Relaxed structures from a DFT study of Be on Si's site at the C core of the Lomer edge dislocation in SiC (F-43m)

They can include metastable forms and reference structures, such as a clean host or a free molecule. Learned potentials proposed many of the starting structures, and made any amorphous part.

The defect in the dipole's cell (BeC280Si279), relaxed in r2SCAN:
560
Lattice="15.3561 -15.482 -1.5404 15.3562 15.482 1.5401 0 0 12.3218" pbc="T T T"
Si 15.299 -13.82 0.002
C 13.906 -12.658 0.002
C 16.964 -12.727 0.001
Si 15.745 -9.398 0.001
Si 18.825 -9.445 0.001
Si 12.739 -9.318 0.002
Si 9.732 -9.202 0.001
C 20.431 -8.356 0.001
C 14.279 -8.261 0.001
C 17.313 -8.306 0.001
C 8.188 -8.189 -0.001
C 11.274 -8.201 0.001
Si 6.649 -5.16 0
Si 9.726 -5.16 0
Si 12.735 -5.071 0.001
Si 15.731 -4.99 0.001
Si 18.818 -4.954 0
Si 21.965 -4.886 0.001
Si 25.122 -4.885 0.001
C 8.187 -4.175 0
C 5.177 -4.057 0
C 11.197 -4.057 0
C 14.165 -3.905 0.001
C 17.215 -3.862 0
C 20.337 -3.797 0
C 26.748 -3.796 0.003
C 23.542 -3.699 0.001
Si 7.036 -1.038 0
Si 9.336 -1.038 0
Si 4.172 -0.677 0.001
Si 12.199 -0.677 0.001
Si 1.116 -0.583 0.002
Si 15.251 -0.584 0
Si 18.353 -0.52 -0.001
Si 28.716 -0.511 0.007
Si 21.52 -0.393 0.01
Si 25.538 -0.375 0.027
C 15.06 -14.908 1.542
Si 14.067 -11.565 1.537
Si 17.119 -11.633 1.54
C 18.758 -10.563 1.541
C 15.663 -10.49 1.542
C 12.685 -10.36 1.55
Si 8.188 -7.18 1.54
Si 11.274 -7.184 1.541
Si 14.287 -7.195 1.542
Si 17.323 -7.195 1.541
Si 20.434 -7.208 1.541
Si 23.544 -7.212 1.541
C 6.64 -6.173 1.54
C 9.735 -6.173 1.541
C 12.779 -6.115 1.542
C 15.788 -6.082 1.541
C 18.866 -6.078 1.541
C 21.988 -6.04 1.541
Si 8.187 -3.173 1.54
Si 5.249 -3.015 1.54
Si 11.124 -3.015 1.541
Si 14.041 -2.822 1.541
Si 17.095 -2.761 1.541
Si 20.25 -2.678 1.542
Si 26.832 -2.673 1.545
Si 23.545 -2.548 1.542
C 6.77 -2.047 1.54
C 9.603 -2.047 1.54
C 3.927 -1.758 1.541
C 12.446 -1.758 1.541
C 15.465 -1.671 1.54
C 18.559 -1.615 1.54
C 28.522 -1.613 1.544
C 21.765 -1.494 1.543
C 25.31 -1.492 1.548
Si 6.23 1.434 1.541
Si 10.143 1.435 1.541
Si 3.041 1.597 1.541
Si 13.333 1.596 1.54
Si 16.428 1.66 1.54
Si 19.464 1.75 1.538
Si 22.349 2.116 1.545
C 8.189 2.408 1.541
C 4.777 2.654 1.541
C 11.599 2.654 1.541
C 14.771 2.754 1.54
C 17.833 2.823 1.539
C 20.743 3.023 1.524
C 23.601 3.326 1.531
Si 6.621 5.942 1.541
Si 9.754 5.942 1.541
Si 12.906 6.036 1.541
Si 15.988 6.082 1.54
Si 18.999 6.163 1.538
Si 22.007 6.277 1.537
C 8.188 7.107 1.541
C 11.301 7.125 1.541
C 14.421 7.174 1.541
C 17.458 7.216 1.539
C 20.463 7.276 1.538
Si 18.996 10.411 1.54
Si 12.912 10.53 1.542
Si 15.999 10.493 1.541
C 14.515 11.621 1.542
C 17.565 11.576 1.541
Si 27.586 1.775 1.552
C 26.381 3.078 1.559
Be 24.891 2.29 1.802
Si 15.307 -13.821 3.081
C 13.911 -12.653 3.082
C 16.964 -12.726 3.081
Si 15.745 -9.398 3.081
Si 18.826 -9.445 3.081
Si 12.74 -9.314 3.083
Si 9.731 -9.2 3.079
C 20.431 -8.356 3.081
C 14.279 -8.26 3.085
C 17.313 -8.306 3.082
C 8.188 -8.189 3.082
C 11.273 -8.201 3.084
Si 6.649 -5.159 3.08
Si 9.726 -5.159 3.081
Si 12.735 -5.07 3.081
Si 15.731 -4.99 3.082
Si 18.819 -4.954 3.082
Si 21.966 -4.885 3.082
Si 25.122 -4.885 3.082
C 8.187 -4.174 3.081
C 5.177 -4.057 3.08
C 11.197 -4.056 3.081
C 14.165 -3.905 3.081
C 17.215 -3.861 3.081
C 20.338 -3.797 3.082
C 26.747 -3.796 3.083
C 23.543 -3.699 3.082
Si 7.036 -1.038 3.08
Si 9.337 -1.038 3.081
Si 4.173 -0.677 3.081
Si 12.199 -0.677 3.081
Si 1.119 -0.582 3.082
Si 15.252 -0.584 3.08
Si 18.358 -0.518 3.08
Si 28.722 -0.511 3.083
Si 21.546 -0.375 3.078
Si 25.529 -0.348 3.072
C 5.894 0.377 3.081
C 10.48 0.377 3.081
C 2.794 0.514 3.082
C 13.58 0.514 3.081
C 16.67 0.574 3.08
C 19.771 0.665 3.079
C 27.31 0.668 3.088
C 22.768 1.025 3.059
C 24.321 1.035 3.068
Si 8.188 3.575 3.081
Si 4.905 3.759 3.081
Si 11.471 3.759 3.081
Si 14.614 3.848 3.08
Si 17.667 3.913 3.077
Si 20.626 4.097 3.065
Si 26.486 4.109 3.065
Si 23.558 4.29 3.051
C 6.596 4.78 3.081
C 9.781 4.78 3.081
C 12.975 4.918 3.081
C 16.074 4.988 3.079
C 19.064 5.101 3.073
C 22.02 5.273 3.078
C 25.08 5.285 3.085
Si 11.298 8.274 3.082
Si 14.408 8.286 3.081
Si 17.446 8.286 3.079
Si 20.46 8.297 3.079
C 9.743 9.442 3.082
C 12.865 9.403 3.082
C 15.944 9.398 3.081
C 18.954 9.365 3.08
Si 14.631 12.724 3.082
Si 17.687 12.661 3.081
C 16.262 13.811 3.082
C 15.062 -14.907 4.622
Si 14.069 -11.565 4.621
Si 17.119 -11.634 4.621
C 18.757 -10.563 4.622
C 15.661 -10.491 4.622
C 12.676 -10.372 4.624
Si 8.187 -7.178 4.62
Si 11.273 -7.182 4.622
Si 14.287 -7.194 4.623
Si 17.323 -7.195 4.622
Si 20.434 -7.208 4.622
Si 23.544 -7.212 4.622
C 6.64 -6.173 4.621
C 9.734 -6.172 4.622
C 12.779 -6.114 4.623
C 15.788 -6.081 4.623
C 18.866 -6.078 4.622
C 21.988 -6.04 4.622
Si 8.187 -3.172 4.621
Si 5.249 -3.015 4.621
Si 11.124 -3.014 4.621
Si 14.041 -2.821 4.621
Si 17.096 -2.76 4.621
Si 20.255 -2.672 4.621
Si 26.83 -2.669 4.622
Si 23.55 -2.541 4.622
C 6.77 -2.047 4.621
C 9.603 -2.047 4.621
C 3.927 -1.758 4.621
C 12.446 -1.757 4.621
C 15.466 -1.67 4.621
C 18.561 -1.614 4.62
C 28.525 -1.613 4.623
C 21.772 -1.486 4.62
C 25.315 -1.486 4.619
Si 6.231 1.434 4.621
Si 10.142 1.435 4.621
Si 3.043 1.597 4.621
Si 13.33 1.597 4.621
Si 16.421 1.66 4.62
Si 19.443 1.754 4.617
Si 27.642 1.759 4.619
Si 22.261 2.099 4.601
Si 24.837 2.103 4.585
C 8.188 2.408 4.621
C 4.777 2.654 4.621
C 11.598 2.654 4.621
C 14.767 2.755 4.621
C 17.821 2.826 4.619
C 20.705 3.045 4.609
C 26.388 3.056 4.62
C 23.545 3.331 4.608
Si 6.621 5.942 4.622
Si 9.754 5.942 4.621
Si 12.906 6.037 4.621
Si 15.988 6.082 4.619
Si 18.999 6.161 4.615
Si 22.006 6.278 4.615
C 8.188 7.107 4.622
C 11.301 7.125 4.622
C 14.42 7.174 4.621
C 17.458 7.214 4.618
C 20.462 7.276 4.619
Si 18.996 10.412 4.62
Si 12.911 10.53 4.622
Si 15.999 10.493 4.621
C 14.515 11.621 4.622
C 17.565 11.576 4.621
C 22.743 1.057 6.146
Si 15.308 -13.822 6.162
C 13.91 -12.654 6.163
C 16.964 -12.726 6.162
Si 15.744 -9.399 6.163
Si 18.825 -9.445 6.162
Si 12.736 -9.319 6.164
Si 9.73 -9.203 6.16
C 20.431 -8.356 6.162
C 14.275 -8.264 6.163
C 17.311 -8.307 6.162
C 8.187 -8.192 6.16
C 11.27 -8.204 6.162
Si 6.648 -5.159 6.16
Si 9.726 -5.158 6.161
Si 12.735 -5.069 6.162
Si 15.732 -4.989 6.162
Si 18.82 -4.952 6.162
Si 21.967 -4.884 6.162
Si 25.122 -4.884 6.163
C 8.187 -4.174 6.161
C 5.177 -4.057 6.161
C 11.197 -4.056 6.161
C 14.165 -3.904 6.162
C 17.216 -3.861 6.161
C 20.34 -3.794 6.162
C 26.748 -3.794 6.163
C 23.544 -3.697 6.162
Si 7.036 -1.038 6.161
Si 9.337 -1.038 6.161
Si 4.174 -0.677 6.161
Si 12.199 -0.677 6.161
Si 1.121 -0.583 6.162
Si 15.252 -0.584 6.161
Si 18.357 -0.518 6.16
Si 28.728 -0.516 6.162
Si 21.55 -0.371 6.156
Si 25.538 -0.369 6.156
C 5.894 0.377 6.161
C 10.479 0.377 6.161
C 2.795 0.514 6.162
C 13.579 0.514 6.161
C 16.668 0.574 6.161
C 19.766 0.67 6.159
C 27.319 0.672 6.164
C 24.347 1.059 6.154
Si 8.187 3.575 6.162
Si 4.904 3.759 6.162
Si 11.47 3.759 6.161
Si 14.611 3.848 6.161
Si 17.66 3.916 6.159
Si 20.611 4.103 6.152
Si 26.478 4.104 6.159
Si 23.546 4.294 6.15
C 6.595 4.78 6.162
C 9.78 4.78 6.162
C 12.974 4.919 6.161
C 16.07 4.99 6.16
C 19.056 5.106 6.156
C 22.014 5.271 6.157
C 25.074 5.274 6.16
Si 11.298 8.275 6.162
Si 14.408 8.287 6.161
Si 17.445 8.285 6.159
Si 20.459 8.298 6.159
C 9.743 9.442 6.163
C 12.865 9.404 6.162
C 15.944 9.398 6.16
C 18.953 9.365 6.16
Si 14.632 12.724 6.162
Si 17.688 12.661 6.161
C 16.264 13.811 6.162
C 15.059 -14.908 7.703
Si 14.067 -11.567 7.706
Si 17.118 -11.634 7.703
C 18.756 -10.563 7.702
C 15.659 -10.492 7.703
C 12.675 -10.373 7.705
Si 8.188 -7.179 7.7
Si 11.273 -7.183 7.702
Si 14.286 -7.195 7.703
Si 17.323 -7.195 7.702
Si 20.434 -7.208 7.702
Si 23.544 -7.212 7.702
C 6.64 -6.173 7.7
C 9.734 -6.173 7.7
C 12.779 -6.115 7.701
C 15.788 -6.082 7.702
C 18.866 -6.078 7.701
C 21.988 -6.04 7.702
Si 8.187 -3.172 7.701
Si 5.249 -3.015 7.701
Si 11.124 -3.014 7.702
Si 14.041 -2.821 7.702
Si 17.096 -2.76 7.701
Si 20.255 -2.67 7.701
Si 26.832 -2.669 7.703
Si 23.545 -2.542 7.702
C 6.77 -2.047 7.701
C 9.603 -2.047 7.701
C 3.927 -1.758 7.702
C 12.446 -1.757 7.702
C 15.466 -1.67 7.701
C 18.56 -1.613 7.701
C 28.524 -1.613 7.704
C 21.771 -1.481 7.701
C 25.313 -1.48 7.704
Si 6.23 1.434 7.702
Si 10.142 1.435 7.702
Si 3.043 1.597 7.702
Si 13.329 1.597 7.701
Si 16.419 1.66 7.7
Si 19.439 1.756 7.698
Si 27.644 1.757 7.704
Si 22.254 2.098 7.687
Si 24.833 2.103 7.697
C 8.188 2.408 7.702
C 4.776 2.654 7.702
C 11.597 2.654 7.702
C 14.765 2.755 7.701
C 17.818 2.827 7.7
C 20.7 3.048 7.694
C 26.385 3.052 7.707
C 23.542 3.329 7.698
Si 6.621 5.942 7.702
Si 9.754 5.942 7.702
Si 12.905 6.037 7.702
Si 15.986 6.083 7.701
Si 18.995 6.164 7.697
Si 22.003 6.279 7.697
C 8.188 7.107 7.702
C 11.3 7.126 7.702
C 14.419 7.175 7.702
C 17.455 7.217 7.699
C 20.46 7.276 7.699
Si 18.996 10.411 7.7
Si 12.911 10.531 7.703
Si 15.999 10.492 7.702
C 14.515 11.62 7.703
C 17.565 11.576 7.701
Si 15.304 -13.822 9.245
C 13.905 -12.656 9.246
C 16.962 -12.727 9.243
Si 15.743 -9.399 9.244
Si 18.825 -9.445 9.243
Si 12.737 -9.318 9.247
Si 9.732 -9.201 9.244
C 20.431 -8.356 9.242
C 14.276 -8.262 9.242
C 17.312 -8.306 9.242
C 8.188 -8.19 9.239
C 11.273 -8.201 9.24
Si 6.649 -5.159 9.241
Si 9.726 -5.159 9.241
Si 12.735 -5.07 9.242
Si 15.731 -4.99 9.242
Si 18.819 -4.953 9.241
Si 21.966 -4.885 9.242
Si 25.122 -4.885 9.242
C 8.187 -4.174 9.241
C 5.177 -4.057 9.241
C 11.197 -4.056 9.241
C 14.165 -3.905 9.242
C 17.215 -3.861 9.241
C 20.338 -3.795 9.24
C 26.747 -3.795 9.243
C 23.543 -3.697 9.242
Si 7.036 -1.038 9.242
Si 9.336 -1.038 9.242
Si 4.173 -0.677 9.242
Si 12.198 -0.677 9.242
Si 1.119 -0.583 9.243
Si 15.251 -0.584 9.241
Si 18.354 -0.518 9.24
Si 28.725 -0.516 9.245
Si 21.542 -0.371 9.243
Si 25.536 -0.37 9.249
C 5.894 0.377 9.242
C 10.479 0.377 9.242
C 2.793 0.514 9.242
C 13.578 0.514 9.242
C 16.667 0.575 9.241
C 19.764 0.67 9.24
C 27.314 0.671 9.246
C 24.327 1.049 9.244
C 22.739 1.055 9.229
Si 8.187 3.575 9.242
Si 4.904 3.759 9.242
Si 11.469 3.759 9.242
Si 14.61 3.848 9.242
Si 17.659 3.916 9.24
Si 20.607 4.107 9.234
Si 23.544 4.301 9.239
C 6.595 4.78 9.242
C 9.78 4.78 9.242
C 12.973 4.919 9.242
C 16.069 4.99 9.241
C 19.053 5.109 9.238
C 22.011 5.273 9.238
C 25.074 5.274 9.241
Si 11.298 8.274 9.243
Si 14.408 8.286 9.242
Si 17.445 8.285 9.241
Si 20.459 8.297 9.24
C 9.743 9.442 9.243
C 12.865 9.403 9.243
C 15.944 9.398 9.242
C 18.953 9.364 9.241
Si 14.633 12.723 9.243
Si 17.688 12.661 9.242
C 16.263 13.811 9.242
Si 26.477 4.105 9.251
C 15.054 -14.909 10.784
Si 14.063 -11.566 10.79
Si 17.117 -11.634 10.784
C 18.757 -10.563 10.782
C 15.66 -10.491 10.783
C 12.676 -10.369 10.782
Si 8.188 -7.18 10.781
Si 11.274 -7.184 10.782
Si 14.287 -7.195 10.783
Si 17.323 -7.195 10.782
Si 20.434 -7.208 10.782
Si 23.544 -7.212 10.782
C 6.64 -6.173 10.781
C 9.735 -6.173 10.781
C 12.779 -6.115 10.782
C 15.788 -6.082 10.782
C 18.866 -6.078 10.781
C 21.988 -6.04 10.782
Si 8.187 -3.173 10.782
Si 5.249 -3.015 10.782
Si 11.124 -3.015 10.782
Si 14.04 -2.822 10.782
Si 17.094 -2.761 10.781
Si 20.25 -2.676 10.78
Si 26.836 -2.674 10.785
Si 23.544 -2.546 10.783
C 6.77 -2.047 10.782
C 9.603 -2.047 10.782
C 3.927 -1.758 10.782
C 12.446 -1.758 10.782
C 15.465 -1.671 10.782
C 18.558 -1.614 10.78
C 28.523 -1.612 10.786
C 21.765 -1.487 10.781
C 25.316 -1.489 10.784
Si 6.229 1.434 10.782
Si 10.142 1.435 10.782
Si 3.041 1.596 10.783
Si 13.329 1.596 10.782
Si 16.419 1.66 10.781
Si 19.439 1.754 10.78
Si 27.635 1.755 10.792
Si 22.247 2.119 10.764
Si 24.829 2.126 10.803
C 8.188 2.408 10.782
C 4.775 2.654 10.783
C 11.598 2.654 10.782
C 14.766 2.755 10.782
C 17.819 2.826 10.781
C 20.694 3.053 10.776
C 26.384 3.055 10.797
C 23.536 3.34 10.784
Si 6.621 5.942 10.783
Si 9.754 5.942 10.783
Si 12.906 6.037 10.782
Si 15.987 6.082 10.782
Si 18.997 6.163 10.781
Si 22.006 6.278 10.783
C 8.188 7.107 10.783
C 11.301 7.125 10.783
C 14.42 7.174 10.782
C 17.457 7.216 10.781
C 20.462 7.276 10.78
Si 18.996 10.411 10.781
Si 12.912 10.53 10.783
Si 15.999 10.493 10.782
C 14.515 11.621 10.784
C 17.565 11.576 10.782
C 24.224 0.924 12.153
C 5.893 0.376 12.322
C 10.479 0.377 12.322
C 2.792 0.513 12.323
C 13.579 0.514 12.322
C 16.669 0.573 12.321
C 19.768 0.662 12.32
C 27.294 0.668 12.33
C 22.772 0.993 12.255
Si 8.187 3.575 12.323
Si 4.904 3.759 12.323
Si 11.47 3.759 12.323
Si 14.613 3.848 12.322
Si 17.666 3.914 12.323
Si 20.622 4.104 12.323
Si 23.564 4.29 12.348
C 6.596 4.78 12.323
C 9.78 4.78 12.323
C 12.975 4.918 12.322
C 16.073 4.989 12.322
C 19.061 5.104 12.321
C 22.022 5.272 12.318
C 25.08 5.285 12.318
Si 11.298 8.274 12.323
Si 14.408 8.287 12.323
Si 17.446 8.286 12.321
Si 20.46 8.297 12.321
C 9.743 9.442 12.323
C 12.865 9.404 12.323
C 15.944 9.398 12.322
C 18.953 9.365 12.321
Si 14.632 12.724 12.324
Si 17.688 12.661 12.322
C 16.263 13.811 12.323
Si 26.471 4.097 12.365
